DFT results

Calculations on a neutral Co vacancy in Co3NiSi8 [Pm-3m] (24-atom cell, from the pure elements) with MACE-MPA-0 (machine-learned potential) yield a defect formation enthalpy ΔH_f of 3.00 eV.
With MACE-MPA-0 (machine-learned potential), we obtain for a neutral V_{S} center (next to 3 Ta) in trigonal TaMoS2Se2 [P3m1, trigonal] (24 atoms per supercell, pure elements as reference) (remark: doubtful: it includes the strain energy of another functional's geometry) a defect formation enthalpy ΔH_f of 2.69 eV.
With DFT-PBEsol, we obtain for a neutral Nb_{Ta} center in monoclinic TaNb3P4 [C2, monoclinic] (32 atoms per supercell, pure elements as reference) a defect formation enthalpy ΔH_f of -0.16 eV.
With DFT-PBEsol, we obtain for a neutral Ti_{Al} center in hexagonal Ti4GaAlC2 [P-6m2, hexagonal] (32 atoms per supercell, pure elements as reference) a defect formation enthalpy ΔH_f of 1.26 eV.
Calculations on a neutral Al_{P} center in cubic Al4AsP3 [P-43m, cubic] (32 atoms per supercell, pure elements as reference) with MACE-MPA-0 (machine-learned potential) yield a defect formation enthalpy ΔH_f of 3.02 eV.
Calculations on a neutral N vacancy (next to 5 Nb and 1 Ta) in HfTaNb4N6 [Pm] (24-atom cell, from the pure elements) with DFT-r2SCAN yield a defect formation enthalpy ΔH_f of 2.97 eV.
Calculations on a neutral Ge_{Sn} center (site 2 of 2) in rhombohedral SnSiGe2 [R3m, rhombohedral] (32 atoms per supercell, pure elements as reference) with DFT (LDA) (remark: doubtful: it includes the strain energy of another functional's geometry) yield a defect formation enthalpy ΔH_f of 0.00 eV.
With PET-MAD-S 1.6 (machine-learned potential), we obtain for a neutral Se_{W} center (site 1 of 2) in orthorhombic TaW2MoSe8 [Pmm2, orthorhombic] (24 atoms per supercell, pure elements as reference) (remark: doubtful: it includes the strain energy of another functional's geometry) a defect formation enthalpy ΔH_f of 4.33 eV.
With DFT-PBEsol, we obtain for a neutral V_{C} center in tetragonal MgTiCo6C2 [P4/mmm, tetragonal] (40 atoms per supercell, pure elements as reference) (remark: doubtful) a defect formation enthalpy ΔH_f of 0.34 eV.
With WC, we obtain for a neutral Se vacancy (next to 3 Mg and 1 Zn) in MgZnSe2 [P3m1] (36-atom cell, from the pure elements) (remark: doubtful: it includes the strain energy of another functional's geometry) a defect formation enthalpy ΔH_f of 3.69 eV.
With WC, we obtain for a neutral Mo_{W} center in tetragonal WMoO6 [P4mm, tetragonal] (32 atoms per supercell, pure elements as reference) (remark: doubtful: it includes the strain energy of another functional's geometry) a defect formation enthalpy ΔH_f of 0.98 eV.
Calculations on a neutral V_{Sr} center in antiferrodistortive SrTiO3 (40 atoms per supercell, pure elements as reference) with DFT-r2SCAN yield a defect formation enthalpy ΔH_f of 9.61 eV.
Calculations on a neutral V_{Si} center (next to 5 Si, 1 Ti and 4 Zr) in monoclinic ZrTiSi4 [P2/c, monoclinic] (36 atoms per supercell, pure elements as reference) with DFT-PBEsol yield a defect formation enthalpy ΔH_f of 2.59 eV.
Calculations on a neutral V_{S} center in Sc2ZnS4 thiospinel (28 atoms per supercell, pure elements as reference) with PET-OMat-S (machine-learned potential) yield a defect formation enthalpy ΔH_f of 3.49 eV.
Calculations on a neutral B-on-P antisite (site 1 of 2) in AlB2As2P [P3m1] (48-atom cell, from the pure elements) with PET-MAD-S 1.6 (machine-learned potential) yield a defect formation enthalpy ΔH_f of 3.35 eV.
Calculations on a neutral V_{O} center in rhombohedral BiRuO3 [R3c, rhombohedral] (30 atoms per supercell, pure elements as reference) with SevenNet-0 (machine-learned potential) (remark: doubtful: it relaxed to a cell whose proportions differ from the given one's by over 8%) yield a defect formation enthalpy ΔH_f of 3.26 eV.
Calculations on a neutral Al_{Mg} center in orthorhombic MgAl2S4 [Pnma, orthorhombic] (28 atoms per supercell, pure elements as reference) with optB88-vdW (remark: doubtful: it includes the strain energy of another functional's geometry) yield a defect formation enthalpy ΔH_f of 2.28 eV.
With PBE+D3(BJ), we obtain for a neutral V_{Ga} center (site 1 of 2) in gamma-GaSe (in the gallium-rich limit, using a cell of 28 atoms) a defect formation enthalpy ΔH_f of 2.43 eV.
With DFT-PBEsol, we obtain for a neutral V_{N} center (site 3 of 3) in orthorhombic HfZrTiN3 [Imm2, orthorhombic] (30 atoms per supercell, pure elements as reference) a defect formation enthalpy ΔH_f of 3.31 eV.
Calculations on a neutral V_{Si} center (8-fold site) in orthorhombic TiTaSiGe [Pmm2, orthorhombic] (32 atoms per supercell, pure elements as reference) with PET-OMat-S (machine-learned potential) yield a defect formation enthalpy ΔH_f of 2.12 eV.
Calculations on a neutral La vacancy (next to 1 N and 3 O) in La3Al3N2O6 [Cm] (28-atom cell, from the pure elements) with MACE-MPA-0 (machine-learned potential) yield a defect formation enthalpy ΔH_f of 8.21 eV.
With DFT-PBE, we obtain for a neutral Pd_{S} center in tetragonal Pd4S [P-421c, tetragonal] (in the palladium-rich limit, using a cell of 40 atoms) (remark: doubtful: it includes the strain energy of another functional's geometry) a defect formation enthalpy ΔH_f of 2.34 eV.
With DFT (LDA), we obtain for a neutral H interstitial in alpha-cristobalite GeO2 [P41212] (24-atom cell, Ge-rich) (remark: doubtful: it includes the strain energy of another functional's geometry) a defect formation enthalpy ΔH_f of 0.60 eV.
With MACE-MPA-0 (machine-learned potential), we obtain for a neutral Y vacancy in YNi2Ge2 [I4/mmm] (25-atom cell, from the pure elements) a defect formation enthalpy ΔH_f of 3.88 eV.
With revPBE, we obtain for a neutral B interstitial in Ti3O [P-31c] (48-atom cell, Ti-rich) (remark: doubtful: it includes the strain energy of another functional's geometry) a defect formation enthalpy ΔH_f of -0.43 eV.
With PBEsol+D3(BJ), we obtain for a neutral P_{Al} center (4-fold site) in rhombohedral Al2NP [R3m, rhombohedral] (28 atoms per supercell, pure elements as reference) (remark: doubtful: it includes the strain energy of another functional's geometry) a defect formation enthalpy ΔH_f of 1.62 eV.
Calculations on a neutral V_{Se} center in hexagonal ZrSeTe [P-6m2, hexagonal] (24 atoms per supercell, pure elements as reference) with SevenNet-0 (machine-learned potential) (remark: doubtful: it includes the strain energy of another functional's geometry) yield a defect formation enthalpy ΔH_f of 2.16 eV.
Calculations on a neutral Si_{C} center (next to 1 Hf and 3 Si) in trigonal HfSiC2 [P3m1, trigonal] (32 atoms per supercell, pure elements as reference) with DFT-r2SCAN yield a defect formation enthalpy ΔH_f of 1.77 eV.
Calculations on a neutral Ta vacancy in TaN [P-3m1] (36-atom cell, N-rich) with DFT-PBEsol yield a defect formation enthalpy ΔH_f of 0.48 eV.
Calculations on a neutral Nb_{Mo} center (site 2 of 3) in trigonal NbMo3S7Se [P3m1, trigonal] (36 atoms per supercell, pure elements as reference) with DFT-PBE (remark: doubtful: it includes the strain energy of another functional's geometry) yield a defect formation enthalpy ΔH_f of -0.43 eV.
Calculations on a neutral Pt_{i} center in fluorite-type PtAl2 [Fm-3m, cubic] (in the aluminum-rich limit, using a cell of 48 atoms) with DFT-PBEsol yield a defect formation enthalpy ΔH_f of 1.07 eV.
Calculations on a neutral As vacancy in AlBAsSb [R3m] (28-atom cell, from the pure elements) with DFT-r2SCAN yield a defect formation enthalpy ΔH_f of -0.28 eV.